[PBE0-D3(BJ)//ωB97X-D3(BJ)] process CoCl(NH2)(g) + e⁻ → Co(NH2)(g) + Cl⁺(g) + 2e⁻ (remark: not checked against measurements): thermochemical reaction threshold ΔE(0 K) = 17.52 eV
[CCSD(T)//ωB97X-D3(BJ)] gas-phase dissociative ionization e⁻ + AsH2(NMe2) → AsH2 + NMe2⁺ + 2 e⁻ (remark: not checked against measurements; a ground state's spin is unsure; the ion is taken intact, though it has a lower isomer): thermochemical reaction threshold ΔE(0 K) = 11.24 eV
[PBE0-D3(BJ)//ωB97X-D3(BJ)] the gas-phase dissociative ionization e⁻ + BF(OH)2 → BF(OH)⁺ + OH + 2 e⁻ (remark: not checked against measurements): thermochemical reaction threshold ΔE(0 K) = 13.88 eV
[CCSD(T)//ωB97X-D3(BJ)] electron-induced heterolytic cleavage NiCl2(NH3) → NiCl(NH3)⁺ + Cl⁻ in the gas phase (remark: not checked against measurements): thermochemical reaction threshold ΔE(0 K) = 7.67 eV
[B2GP-PLYP-D3(BJ)//ωB97X-D3(BJ)] polar dissociation of an isolated AlH(NH3) molecule to AlH⁻ and NH3⁺ by electron impact (remark: not checked against measurements): thermochemical reaction threshold ΔE(0 K) = 10.43 eV
[ωB97M-V//ωB97X-D3(BJ)] gas-phase dissociative ionization e⁻ + AlMe2(OSiH3) → AlMe(OSiH3)⁺ + CH3 + 2 e⁻ (remark: not checked against measurements): thermochemical reaction threshold ΔE(0 K) = 10.04 eV
[ωB97M-V//ωB97X-D3(BJ)] gas-phase dissociative electron attachment e⁻ + dmamp → (CH3)2NCH2C(O)CH3 + CH3⁻, parent molecule: 1-dimethylamino-2-methyl-2-propoxyl radical (remark: not checked against measurements): thermochemical reaction threshold ΔE(0 K) = 0.12 eV
[CCSD(T)//ωB97X-D3(BJ)] the gas-phase dissociative electron attachment e⁻ + ReO2(OMe) → ReO2 + OCH3⁻ (remark: not checked against measurements; some of this molecule's thresholds have a large triples correction): thermochemical reaction threshold ΔE(0 K) = 3.34 eV